DFT results

amorphous In-Ga-Zn-O (In:Ga:Zn = 2:1:3), O atom (neighbours Zn at 1.91 Å (which has 4 O), Ga at 1.91 Å (4 O), Zn at 1.96 Å (4 O), In at 2.26 Å (6 O); 2.78 Å from the defect) at an O vacancy (charge 0; the missing O was bonded to 2 In and 1 Zn; nearest metals In at 2.0 Å, Zn at 2.3 Å, In at 2.6 Å, Zn at 2.6 Å and In at 3.0 Å); r2SCAN ΔSCF (remark: not checked against measurements; a learned potential made the glass; it may ionize in a larger cell); O 1s core-level binding energy shift relative to the O average in the defect-free film 0.62 eV
amorphous In2O3, O atom (neighbours In at 2.13 Å (which has 6 O), In at 2.19 Å (6 O), In at 2.25 Å (6 O), In at 2.28 Å (6 O)), defect-free, quenched sample 7; r2SCAN ΔSCF (remark: not checked against measurements; a learned potential made the glass); O 1s core-level binding energy shift relative to the O average in the defect-free film -0.31 eV